Computed values

triclinic ZnMnY₄ [P1̄] / DFT-r2SCAN / mean atoms-in-molecules (AIM) basin volume for Y 23.2 Å³ / mean atoms-in-molecules (AIM) basin volume for Mn 31.0 Å³ / mean atoms-in-molecules (AIM) basin volume for Zn 36.6 Å³
orthorhombic Fe₄ErGe₂ [Pnnm] / DFT-r2SCAN / mean atoms-in-molecules (AIM) basin volume for Er 15.3 Å³ / mean atoms-in-molecules (AIM) basin volume for Fe 12.9 Å³ / mean atoms-in-molecules (AIM) basin volume for Ge 18.4 Å³
rhombohedral TiCe₃Li₃S₈ [R3̄m] / DFT-r2SCAN / mean atoms-in-molecules (AIM) basin volume for Li 3.9 Å³ / mean atoms-in-molecules (AIM) basin volume for Ce 20.2 Å³ / mean atoms-in-molecules (AIM) basin volume for Ti 9.3 Å³ / mean atoms-in-molecules (AIM) basin volume for S 31.7 Å³
LaAc3Cr4O12 [Pm] / r2SCAN+U / mean atoms-in-molecules (AIM) basin volume for La 17.6 Å³ / mean atoms-in-molecules (AIM) basin volume for Cr 7.3 Å³ / mean atoms-in-molecules (AIM) basin volume for Ac 19.4 Å³ / mean atoms-in-molecules (AIM) basin volume for O 11.5 Å³